DFT results

monoclinic zirconia, interstitial hydrogen next to interstitial hydrogen, charge -1, spin 1/2, about C1 symmetry, nucleus: Zr with 7 O at 2.04 to 2.31 Å, 4.01 Å from the atom with the most spin | DD-PBE0 on HSE06 geometries (remark: hardly checked against measurements for such a metal; this charge is never the stable one; much of the isotropic part may be the PAW potential's error; the isotropic part is numerically unsure by about 3 MHz; the orbital term is left out, and may be large; the isotropic part lacks core polarization) | a_iso(⁹¹Zr): 5.52 MHz